Computed values

At the DD-PBE0 on HSE06 geometries level, a P-for-N substitution (P_N) in wurtzite gallium nitride (charge +1, spin 1/2, about C1 symmetry, nucleus: Ga with 3 N at 1.93 Å and 1 P at 2.23 Å, 2.23 Å from the atom with the most spin) shows a quadrupole coupling eQVzz/h of ⁶⁹Ga of 12.7 MHz and a net spin on the atom (in its Voronoi cell) of -0.002 electrons.